crystal  symmetry  functional  result
LiSnS$_2$(10$\bar{1}$1) surface  R$\bar{3}$m  r²SCAN+rVV10  work function 4.18 eV
Na2LaTa2O7  I4/mmm  r2SCAN  net moment 0.00 μB per atom
YPtCu(102) surface  Pnma  r2SCAN  work function 3.44 eV
Sr$_2$Ca$_2$Sb$_2$O  I4/mmm  derived from diffusion Monte Carlo on cohesion (with LDA's fixed nodes) and from the RPA on formation and cohesion (on r²SCAN's orbitals)  shortfall of the RPA's cohesive energy 0.12 eV per atom
Ca$_6$HfSe$_8$  Fm$\bar{3}$m  G0W0 with spin-orbit coupling  theoretical band gap 3.39 eV
ZrCo2Si2  I4/mmm  r2SCAN  density 6.63 g/cm³; energy above competing phases -51 meV/atom; cohesive energy 5.64 eV/atom; states at Fermi level 0.41 per eV per atom
Rb2NaAlO3  C2/m  r²SCAN+rVV10  volume 16.9 Å³ per atom
KBaCoH$_6$  F$\bar{4}$3m  r2SCAN  density 3.37 g/cm³; energy above competing phases -49 meV/atom; cohesive energy 2.87 eV/atom